DFT results

r2SCAN meta-GGA run on CuGe2P3(010) slab (space group Imm2), 11.3-Å-thick slab finished: DOS near EF (about ±0.2 eV) = 0.145 states/eV per atom
r2SCAN meta-GGA run on ScAgCuIn (space group F-43m) finished: DOS near EF (about ±0.2 eV) = 0.361 states/eV per atom, mean carrier speed at the Fermi energy = 6.274 10⁵ m/s
LDA+U run on LuScV2O8 (space group I-4) (remark: doubtful: it includes the strain energy of another functional's geometry) finished: excess enthalpy over a mechanical mixture of I41/a ScVO4 and I41/a LuVO4 = 6.241 meV per atom
mBEEF run on CaPt2In (space group P63/mmc), (10-10) surface, 3.9 Å film finished: work function Φ = 3.60 eV